DFT results

## o-HfO$_{2}$ in Pca2$_{1}$, nitrogen substitutional on oxygen paired with a titanium substitutional on hafnium, charge 0, spin 1/2, on the O site with 3 Hf at a mean 2.10 Å, about C1 symmetry, nucleus: O with 3 Hf at 2.02 to 2.16 Å, 2.69 Å from the atom with the most spin
HSE06 results
remark: this charge is never the stable one; the electron may be partly the host's own
isotropic hyperfine parameter a for ¹⁷O: -12.2 MHz
¹⁷O anisotropic hfi parameter (A∥ − a)/2: -6.26 MHz
e²qQ/h for ¹⁷O: 1.82 MHz
EFG asymmetry (V$_{xx}$ − V$_{yy}$)/V$_{zz}$: 0.44
Voronoi atomic spin population ρ: 0.036 electrons
s-orbital spin population in the atom's PAW sphere: 0.002 electrons

## θ-Al$_{2}$O$_{3}$ in C2/m, fluorine substitutional on oxygen paired with a fluorine substitutional on oxygen, charge -1, spin 1/2, on the O site with 3 Al at a mean 1.83 Å and the O site with 3 Al at a mean 1.79 Å, about C1 symmetry, nucleus: O with 3 Al at 1.75 to 1.90 Å, 3.06 Å from the atom with the most spin
DD-PBE0 on HSE06 geometries results
isotropic hyperfine parameter a for ¹⁷O: -40.5 MHz
¹⁷O anisotropic hfi parameter (A∥ − a)/2: -4.94 MHz
e²qQ/h for ¹⁷O: 2.74 MHz
Voronoi atomic spin population ρ: 0.039 electrons

## m-ZrO$_{2}$, bismuth substitutional on zirconium, charge 0, spin 1/2, about C1 symmetry, nucleus: O with 2 Zr at 2.07 to 2.09 Å and 1 Bi at 2.20 Å, 2.2 Å from the atom with the most spin
r2SCAN on HSE06 geometries results
remark: this charge is never the stable one; in a test radical the isotropic part was over 25% off the all-electron value
isotropic hyperfine parameter a for ¹⁷O: -16.9 MHz
¹⁷O anisotropic hfi parameter (A∥ − a)/2: -12.8 MHz

## MgO, nitrogen substitutional on oxygen paired with interstitial hydrogen, charge -1, spin 1/2, about Cs symmetry, nucleus: O with 1 H at 1.91 Å and 6 Mg at 2.02 to 2.26 Å, 1.91 Å from the atom with the most spin, mean of 2 alike
r2SCAN on HSE06 geometries results
remark: this charge is never the stable one; in a test radical the isotropic part was over 25% off the all-electron value
isotropic hyperfine parameter a for ¹⁷O: -96.9 MHz
¹⁷O anisotropic hfi parameter (A∥ − a)/2: -21.1 MHz

## HfSiO$_{4}$ in I4$_{1}$/amd, yttrium substitutional on hafnium, charge 0, spin 1/2, about C1 symmetry, nucleus: O with 1 Si at 1.66 Å and 2 Hf at 2.20 to 2.28 Å, 2.31 Å from the atom with the most spin
r2SCAN on HSE06 geometries results
remark: the defect's images may have set the spin's place; in a test radical the isotropic part was over 25% off the all-electron value
isotropic hyperfine parameter a for ¹⁷O: -59.4 MHz
¹⁷O anisotropic hfi parameter (A∥ − a)/2: -52.2 MHz

## monoclinic Ga$_{2}$O$_{3}$, magnesium substitutional on gallium paired with a silicon substitutional on gallium, charge +1, spin 1/2, on the Ga site with 4 O at a mean 1.84 Å and the Ga site with 6 O at a mean 2.00 Å, about C1 symmetry, nucleus: O with 2 Ga at 1.92 to 2.09 Å and 1 Mg at 2.14 Å, with the most spin
r2SCAN on HSE06 geometries results
remark: in a test radical the isotropic part was over 25% off the all-electron value
isotropic hyperfine parameter a for ¹⁷O: -90.8 MHz
¹⁷O anisotropic hfi parameter (A∥ − a)/2: -111 MHz